Compound; Symmetry; Case; Method; Remark; Result
SrPd; #63; -; DFT-r2SCAN; -; atomic volume 27.1 Å3/atom
Ni₄GeSi (001); #11; -; DFT-r2SCAN; -; "r²SCAN adsorption energy of H -0.51 eV; r²SCAN adsorption energy of Cl -1.22 eV; r2SCAN adsorption energy of H relative to that of Cl 0.71 eV"
L21 Ni₂ZrAl (331); -; ISPIN = 1; DFT-r2SCAN; -; γ_surf 2.00 J m-2
CsRbSc6Hf8N16; P2/m; -; DFT-r2SCAN; with most of the surface rearranged; "relative area of the most exposed facet family in the Wulff construction 90 %; equilibrium crystal shape (ECS) flatness 19.19; crystal elongation from the Wulff construction 1; sphericity of the Wulff shape 0.30"
CuMg₄O₅; #58; compare: mixture; LDA against the same mixture relaxed again; -; LDA energy relative to the mixture of competing phases 46 meV/atom
Rb₂MoO₄; #62; -; DFT-PBEsol; -; calculated energy gap 4.59 eV
triclinic CaGe₂O₅; -; -; DFT-HSE06; -; calculated energy gap 4.63 eV
LaCu₂Si; #194; -; DFT-r2SCAN; -; "signed spin polarisation of the current (majority +, minority −) -10 %; smallest principal plasma frequency 3.40 eV; ω_p (maximum over directions) 4.52 eV; bulk resistivity times mean free path, ρ_0λ 17.3 10⁻¹⁶ Ω m²; best-axis ρλ product 15.9 10⁻¹⁶ Ω m²; product of bulk resistivity and mean free path along the least favourable axis 21.0 10⁻¹⁶ Ω m²"
LiBa₇Ca₈(O₂)₁₆; #1; -; PBE0; -; atomic volume 14.7 Å3/atom
KB5C; P4mm; interstitial H; r²SCAN+rVV10, against HSE06's band edges; -; "depth of the donor charge transition level from the CBM 0.18 eV; acceptor energy level E_A measured from the top of the valence band 1.42 eV; energy separation between the deepest defect level and the nearest band edge 0.18 eV"
RaB₂O₄; #148; -; r²SCAN+rVV10; -; "calculated density 4.96 g/cc; E_hull (compound itself excluded from the hull) -7 meV/atom; atomization energy per atom 6.55 eV atom⁻¹"
ZrNbFe3Rh; R3m; (11-20) surface; DFT-r2SCAN; -; γ_surf 2.43 J m-2